Sr3MnTc2O9 [C2/c, #15] by r²SCAN+U => density ρ 5.98 g cm⁻³, E_hull (compound itself excluded from the hull) 9 meV atom⁻¹, density of states at the Fermi energy 0.36 per eV per atom